First-principles data

alpha-Al2O3 (R-3c, rhombohedral), Co interstitial defect (Co_i), most stable configuration on the diffusion path
functional: r²SCAN
remark: the supercell may bias an open shell's anisotropy; not checked against measurements
P_min (q = +3, E_F at VBM), lowest principal value of the elastic dipole tensor P_ij (P > 0 for expansion): 6.6 eV
intermediate principal value of the elastic dipole tensor (positive = expansive) for charge state +3, Fermi level at the VBM: 6.6 eV
P_max(q = +3, E_F = E_VBM), largest eigenvalue of the elastic dipole tensor (positive = expansion): 46.3 eV

Au (Fm-3m), Nb on Au's site next to a vacancy of Au, in the lowest form on its migration path
functional: RPBE
remark: the same calculation in PBEsol missed its lab check
lowest eigenvalue of the elastic dipole tensor (positive for lattice expansion): -5.9 eV
second-largest principal component of the elastic dipole tensor (positive if the defect expands the lattice): -5.6 eV
highest principal component of the elastic dipole tensor, P_max (positive for expansion of the host): -5.6 eV

m-HfO2, Ba-vacancy pair (Ba_Hf–V_O), lowest formation energy configuration for each q
functional: DD-r2SCAN
remark: the supercell may bias an open shell's anisotropy; not checked against measurements
P_min (q = -1, E_F at VBM), lowest principal value of the elastic dipole tensor P_ij (P > 0 for expansion): 7.5 eV
intermediate principal value of the elastic dipole tensor (positive = expansive) for charge state -1, Fermi level at the VBM: 17.8 eV
P_max(q = -1, E_F = E_VBM), largest eigenvalue of the elastic dipole tensor (positive = expansion): 24.7 eV

cubic BN, Be-Be pair (Be_B–Be_B), lowest formation energy configuration for each q
functional: DD-r2SCAN
remark: the spin is unsure; not checked against measurements
P_min (q = 0), lowest principal value of the elastic dipole tensor P_ij (P > 0 for expansion): 4.8 eV
middle principal value of the elastic dipole tensor P_ij at q = 0 (positive = expands the crystal): 18.5 eV
maximum eigenvalue of the elastic dipole tensor P_ij for q = 0 (positive = expansive): 18.7 eV

CuAu-I ordered InGaAs2 (P-4m2), Re on Ga's site, an ordered alloy, in its lowest form at each charge
functional: DD-r2SCAN
remark: not checked against measurements
P_min (q = +1, E_F at VBM), lowest principal value of the elastic dipole tensor P_ij (P > 0 for expansion): -1.2 eV
intermediate principal value of the elastic dipole tensor (positive = expansive) for charge state +1, Fermi level at the VBM: 1.1 eV
P_max(q = +1, E_F = E_VBM), largest eigenvalue of the elastic dipole tensor (positive = expansion): 1.1 eV

HfSiO4 (I41/amd, tetragonal), Al-Si pair (Al_Si–Si_Hf), lowest formation energy configuration for each q
functional: HSE
remark: not checked against measurements
P_min (q = -1, E_F at VBM), lowest principal value of the elastic dipole tensor P_ij (P > 0 for expansion): -13.4 eV
intermediate principal value of the elastic dipole tensor (positive = expansive) for charge state -1, Fermi level at the VBM: -5.9 eV
P_max(q = -1, E_F = E_VBM), largest eigenvalue of the elastic dipole tensor (positive = expansion): 17.1 eV

GaN, S-vacancy pair (S_N–V_N), lowest formation energy configuration for each q
functional: DD-r2SCAN
remark: not checked against measurements
P_min (q = 0), lowest principal value of the elastic dipole tensor P_ij (P > 0 for expansion): 4.1 eV
middle principal value of the elastic dipole tensor P_ij at q = 0 (positive = expands the crystal): 11.0 eV
maximum eigenvalue of the elastic dipole tensor P_ij for q = 0 (positive = expansive): 27.4 eV

tetragonal rutile SnO2, Ga-Ta pair (Ga_Sn–Ta_Sn), lowest formation energy configuration for each q
functional: HSE
remark: not checked against measurements
P_min (q = 0), lowest principal value of the elastic dipole tensor P_ij (P > 0 for expansion): -11.9 eV
middle principal value of the elastic dipole tensor P_ij at q = 0 (positive = expands the crystal): -10.2 eV
maximum eigenvalue of the elastic dipole tensor P_ij for q = 0 (positive = expansive): -5.2 eV